Calculated properties

hexagonal gallium nitride, V_N-Be_Ga complex, overall spin moment 0 μB when the defect charge is +2, 1 μB when it is +1; HSE06 + one-dimensional multiphonon theory (remark: one charge is never the lowest (negative U); such values missed their lab check badly, and real capture can be far faster); σ_p (direct multiphonon, 300 K, q = +1) 5e-18 cm²; σ_p (direct multiphonon, 150 K, q = +1) 1e-18 cm²; σ_p (direct multiphonon, 450 K, q = +1) 9.4e-18 cm²; hole capture coefficient C_p at 300 K by direct multiphonon capture, initial charge state +1 5e-11 cm³/s; E_a of the hole-capture cross-section σ_p(T) around 300 K (initial charge state q = +1) 0.05 eV
initially bare α-MoO3(010), after replacing 0.8 O per nm² by S, reaction O(surface) + H2S(g) → S(surface) + H2O(g), A = 1.29 nm² per surface cell; RPA@PBEsol//r2SCAN+rVV10 (remark: not checked against measurements; the slab may be too thin); average ΔE of reaction over the coverage range from zero to the present coverage -0.21 eV
isolated Os adatom on Pt(100); transition-state theory on r2SCAN+rVV10 (remark: this method missed its lab check on barriers; the adatom is metastable, as it's lower once it enters or rearranges the surface); hopping rate per path in the easiest direction at 25 °C 1.6e-15 s⁻¹; hopping rate per path in the easiest direction at 100 °C 4.7e-10 s⁻¹; hopping rate per path in the easiest direction at 250 °C 0.00082 s⁻¹; hopping rate per path in the easiest direction at 400 °C 2.3 s⁻¹
a single P adatom on Al(100); transition-state theory on r2SCAN+rVV10 (remark: this method missed its lab check on barriers); hopping rate per path in the easiest direction at 25 °C 7.1e-05 s⁻¹; hopping rate per path in the easiest direction at 100 °C 0.16 s⁻¹; hopping rate per path in the easiest direction at 250 °C 1100 s⁻¹; hopping rate per path in the easiest direction at 400 °C 150000 s⁻¹
T-phase (P4mm) PbZr0.5Ti0.5O3 (001) layer between two grounded Pt (001) contacts, 16 cation planes thick, ending in (Zr,Ti)O2 below and PbO above, ordered alloy, fcc Pt strained to fit the film, abrupt single-domain model, polarized away from the top interface; TASK on r2SCAN+rVV10 geometries (remark: not checked against measurements); out-of-plane electric field E_z inside the film (negative if antiparallel to P) -4.0 MV/cm
single Rh adatom on TiN(111) with 1 ML of F occupying the sites of the next N layer, reactive adsorption included; r2SCAN+rVV10 (remark: this method missed its lab check; it reacts with the surface, and a lower structure may well be missing; an idealized termination); −E_ads, relative to the free atom (positive for stable adsorption) 2.66 eV
alpha-quartz silica, K_i-C_O complex, charge +1, spin 1, about C1 symmetry, nucleus: Si with 4 O at 1.61 to 1.62 Å, 4.32 Å from the atom with the most spin; HSE06 (remark: the isotropic part lacks core polarization); weakest principal silicon-29 hyperfine coupling -3.42 MHz; intermediate-magnitude principal value of the ²⁹Si hyperfine tensor -3.47 MHz; largest-magnitude principal component of A(²⁹Si) -4.80 MHz
a-GeS2, one Cl2 molecule, guest at the saddle point, in the migration bottleneck of one glass model, centred 2.57 Å from the nearest atom before gas insertion, tightest contact Cl to S 2.83 Å; r2SCAN+rVV10 (remark: a learned potential made the glass; for the intact gas, which may also react with the glass); total Bader charge of the molecule -0.12 e; guest molecule bond length 2.005 Å; max. glass-atom displacement 1.41 Å; glass strain energy 0.65 eV
reaction MoBr* → Mo* + Br* on Mo/Si-terminated tetragonal MoSi2(110); RPBE//rev-vdW-DF2 (remark: this method puts whole depositions too far uphill); ΔE_rxn (species adsorbed separately) 0.83 eV
CN/RuAl(110), Al/Ru-terminated surface, lateral cell area: 1.01 nm²; optB88-vdW//rev-vdW-DF2 (remark: not checked against measurements; lies above a mixture of thinner and denser layers in rev-vdW-DF2); adlayer energy of formation normalized per adsorbate, 8.9 adsorbates per nm², reference gases CH4, NH3 and H2 2.18 eV
second transition state in the aqueous cleavage of the Si-O bond of Si(CF3)(OH)2-OSiH3 (a cluster model of a low-k film or a silane's monolayer) by HF, 3 further explicit waters, etchant at 1 mol/L, associative path; at this point: H transfer; B3LYP-D4/C-PCM; distance between the central Si and the leaving O 1.840 Å; imaginary frequency (absolute value) 419 cm^-1
amorphous In-Ga-Zn oxide (In:Ga:Zn = 1:3:6), O atom (bonded to 1 Ga and 2 Zn; 2.13 Å from the defect) at an O vacancy (charge +2; the missing O was bonded to 2 Ga and 2 Zn; nearest metals Zn at 2.1 Å, Ga at 2.5 Å, Zn at 2.5 Å, Ga at 3.3 Å and Ga at 3.3 Å); r2SCAN (remark: not checked against measurements; a learned potential made the glass; includes a lasting rearrangement of the glass; without the cell's charged background, about 0.2 eV higher per unit of positive charge; with the core hole its sign may differ); initial-state ΔBE(O 1s) vs. the O mean in the defect-free film -0.04 eV; O 1s binding energy shift in the initial-state approximation, relative to the same atom without the defect 0.36 eV
aqueous conversion of [Mn(C6H6O7)(H2O)3] (octahedral, sextet, ligand bound by 1 alcohol OH and 2 carboxyl O, protonated at carboxyl O and coordinated alcohol O) to [Mn(C6H6O7)(H2O)4] (octahedral, sextet, ligand bound by 1 alcohol OH and 1 carboxyl O, protonated at carboxyl O and coordinated alcohol O), balanced by liquid water; ligand, in any protonation state: citrate; PBE0-D3(BJ)/SMD//B3LYP-D4 with no outer waters (remark: not checked against measurements); standard Gibbs energy change at 25 °C 12.7 kJ mol⁻¹
O_i near the HfO2/GaN(0001) interface, 1.0 Å into the amorphous HfO2 from interface 1, the Ga face, (0001), of GaN against HfO2, bonded to 2 Ga + 1 N at charge +2, bonded to 1 Ga + 2 Hf at charge -2; HSE06 (remark: one site in one model; the defect moves or rebonds away from this site; its depth differs with its charge; this method missed its lab check); (+2/0) charge transition level above the VBM of GaN 0.56 eV; trap depth below the GaN conduction band edge, +2/0 transition 2.65 eV; ε(+2/0) − E_VBM, a-HfO2 1.56 eV; E_C − E_t (+2/0, a-HfO2) 3.99 eV
gas-phase dissociative ionization e⁻ + SiMe3(SMe) → SiMe3 + SMe⁺ (rearranged) + 2 e⁻; r2SCAN-D4//ωB97X-D3(BJ) (remark: not checked against measurements); 0 K thermochemical threshold energy 11.63 eV
non-crystalline In-Ga oxide of metal composition In:Ga = 1:2, O atom (bonded to 1 In and 2 Ga; to 1 In and 3 Ga without the defect; 1.88 Å from the defect) at an O vacancy (charge +2; the missing O was bonded to 1 In and 2 Ga; nearest metals Ga at 2.0 Å, Ga at 2.3 Å, In at 2.5 Å, Ga at 2.9 Å and Ga at 3.1 Å); HSE06 on r2SCAN geometries (remark: such values missed their lab check; a learned potential made the glass); ¹⁷O quadrupole coupling C_Q (eQV_zz/h) 5.67 MHz
Si (silicon) [P63/mmc, No. 194], (0001) face, hexagonal-diamond structure, 19.0 Å slab, cut between atomic planes 2.37 Å apart, reconstructed in a cell of 3.83 × 6.63 Å, for the Si atom 1.35 Å below the outermost atom; r2SCAN (remark: may depend on the slab's thickness); QTAIM atomic charge 0.12 e; nearest-neighbor Si-Si distance 2.367 Å
hydroxylated monoclinic HfO2(-111), with 2.3 terminal OH, 2.3 bridging OH and 2.3 H2O per nm², one impact of a neutral 25 eV Ar atom, incident along the normal, aimed at a point 0.1 Å from the highest Hf atom, on a line that passes 1.78 Å from O 1.0 Å below the top and 0.10 Å from Hf 2.1 Å below the top, slab at 0 K, depths below the host's highest atom, negative above it; r2SCAN molecular dynamics (remark: the total energy wasn't well conserved; one trajectory, not a mean); projectile kinetic energy E_k at time 39.8 fs 9.45 eV; projectile kinetic energy E_k at time 48.8 fs 10.74 eV; projectile kinetic energy E_k at time 57.8 fs 10.89 eV; projectile kinetic energy E_k at time 66.8 fs 10.90 eV
monoclinic ZrO2 [P21/c], Ga on Zr's site next to a vacancy of O, charge -2, spin 1/2, on the O site with 3 Zr at a mean 2.09 Å, about C1 symmetry, nucleus: Zr with 7 O at 2.04 to 2.27 Å, 3.46 Å from the atom with the most spin; DD-PBE0 on HSE06 geometries (remark: hardly checked against measurements for such a metal; the orbital term is left out, and may be large; the isotropic part lacks core polarization); ⁹¹Zr dipolar hyperfine term T (A∥ = a_iso + 2T) 0.74 MHz
single Si atom on a freestanding 1H-WS2 monolayer with one S vacancy in the top surface; r2SCAN+rVV10 (remark: r2SCAN+rVV10 missed the one such barrier measured; bonds of the sheet break open; the atom probably desorbs more easily than it passes; assumes that the spin changes freely); permeation barrier from above, referenced to the landing site 4.42 eV; barrier to pass through the sheet from where it lands, from below 2.09 eV
free-standing (101) slab of polar orthorhombic (Pca21) Hf0.5Zr0.5O2 with 8 cation layers, polar c axis, alternating Hf and Zr planes, 3 O adsorbed as peroxide on each surface per 37 Å² cell; one-shot HSE06 on r2SCAN+rVV10 orbitals and geometries (remark: not checked against measurements; includes the effect of the field from its faces' net charge); slab energy in excess of the bulk crystal and free O2 at 0 K, divided by the total area of both surfaces 2.374 J m-2; relative energy (references: bulk monoclinic P21/c and free O2, 0 K) 747.7 meV per cation
vacant O site with 2 N occupying 2 adjacent O sites, near the amorphous SiO2/amorphous InGaZnO4 interface, 0.7 angstroms inside the InGaZnO4 (amorphous) from interface 2; TASK (remark: one site in one model; one charge is only metastable; its depth differs with its charge; the same calculation in HSE06 missed its lab check); ε(+3/+2) − E_VBM, a-InGaZnO4 -0.92 eV; ε(0/-1) − E_VBM, a-InGaZnO4 2.92 eV
borosilicate glass with four B to 15 Si (modelled as Si30B8O72), reaction Si-O + NH3 → Si-NH2 + H-O of one molecule with one Si-O bond, at one 1.61 Å bond picked as typical, with the attacked Si bonded to 4 O, and the leaving O to 2 Si at an angle of 144° to the bond, at the transition state; r2SCAN+rVV10 (remark: the glass is a bond-switching model); magnitude of the imaginary frequency with all other glass atoms fixed 714 cm^-1; distance between the attacked Si and the leaving O 2.26 Å; Si–N_mol distance at the attacked Si 1.81 Å; separation between the incoming molecule's N and the transferred H 1.21 Å; O···H distance (leaving atom to transferred atom) 1.26 Å
gas-phase electron-impact dipolar dissociation of TiCl4(C5H5N) to TiCl4⁻ + C5H5N⁺ + e⁻, py: pyridine; r2SCAN-D4//ωB97X-D3(BJ) (remark: not checked against measurements); 0 K thermochemical threshold energy 7.02 eV
Al(N(CH3)2)(CH3)2 adsorbed at the Al termination of D0₂₃ ZrAl3(110); optB88-vdW//rev-vdW-DF2 (remark: the same calculation in rev-vdW-DF2 missed its lab check on binding energies; some starts fell apart, so it may be short-lived); free energy of adsorption with harmonic vibrational contributions at 200 °C and 10 Pa -0.43 eV; free energy of adsorption with harmonic vibrational contributions at 300 °C and 10 Pa -0.12 eV; free energy of adsorption with harmonic vibrational contributions at 400 °C and 10 Pa 0.19 eV
Rh [Fm-3m], K migration by the vacancy mechanism, on Rh's site, paired with a vacancy of Rh; r2SCAN (remark: not checked against measurements); barrier to long-range 3D migration 1.94 eV; highest saddle-point energy for solute jumps, relative to the most stable solute–vacancy pair 0.03 eV; vacancy–solute binding energy, positive for attraction 0.90 eV
wurtzite ZnO [P63mc], Cu on Zn's site next to N on O's site, charge +3, spin 1/2, about Cs symmetry, nucleus: O with 1 Cu at 1.81 Å and 3 Zn at 1.96 to 2.02 Å, 2.84 Å from the atom with the most spin, mean of 2 alike; DD-PBE0 on HSE06 geometries (remark: may be spin-contaminated); isotropic hyperfine interaction with the oxygen-17 nucleus 5.33 MHz; anisotropic ¹⁷O hyperfine coupling constant b (A∥ = a + 2b) 8.33 MHz; nuclear quadrupole coupling constant of ¹⁷O -1.82 MHz; net spin within the atom's Voronoi cell -0.047 electrons
aqueous conversion of [La(H3SiO4)2(H2O)6]⁺ (dodecahedral, singlet, ligand bound by 2 O, protonated at O ×6) to [La(H3SiO4)2(H2O)7]⁺ (tricapped trigonal prismatic, singlet, ligand bound by 2 O, protonated at O ×6), balanced by liquid water; ligand, in any protonation state: silicate; ωB97M-V/SMD//B3LYP-D4 with 12 explicit outer waters and a learned potential's vibrations (remark: not checked against measurements; unsure by about 10 kJ/mol); standard Gibbs energy change at 25 °C 8.0 kJ mol⁻¹
C (carbon) [Fd-3m, No. 227], V_C-Ge_C complex, charge +1, spin 1/2, about C2h symmetry, nucleus: Ge with 6 C at 2.02 to 2.04 Å, part of the defect, 2.02 Å from the atom with the most spin; DD-PBE0 on HSE06 geometries (remark: the isotropic part lacks core polarization); a_iso(⁷³Ge) 52.2 MHz; b(⁷³Ge) (hyperfine tensor with A∥ = a + 2b) -0.91 MHz
amorphous 3:1:2 indium-gallium-zinc oxide, O atom (neighbours Zn at 1.98 Å (which has 4 O), Zn at 2.08 Å (4 O), In at 2.14 Å (3 O), In at 2.21 Å (6 O); 3.0 Å from the defect) at an O vacancy holding one H (charge 0; as H on metal; the missing O was bonded to 2 In and 1 Ga; nearest metals Ga at 1.8 Å, In at 2.4 Å, In at 2.5 Å, Ga at 3.1 Å and Zn at 3.2 Å); r2SCAN (remark: not checked against measurements; a learned potential made the glass; it may ionize in a larger cell; this form is never the stable one in HSE06); A_iso(¹⁷O) -38.3 MHz; oxygen-17 principal hyperfine parameter A of smallest magnitude -29.3 MHz; ¹⁷O hyperfine tensor eigenvalue of second-largest magnitude -29.6 MHz; largest-magnitude principal value of the ¹⁷O hyperfine tensor -55.9 MHz
substitutional Pt on the Ru site in amorphous Ru72B28, averaged over the different sites; RPBE on r2SCAN geometries (remark: not checked against measurements; a learned potential made the glass; some hops differ from the host atom's; sites were chosen for an easy hop of the host's atom); E_b(solute–V_Ru), neighbouring pair, positive for attraction 0.31 eV
layered hexagonal phase of AlN containing zinc at 16.7% and titanium at 16.7% of the cation sites, constrained to stay flat, epitaxially strained to the (0001) plane of the wurtzite phase at -2% biaxial strain, single Al32Zn8Ti8N48 SQS; r2SCAN+rVV10; mean net Bader charge of Al 2.52 e; mean net Bader charge of Zn 1.12 e; mean net Bader charge of Ti 2.02 e; mean net Bader charge of N -2.21 e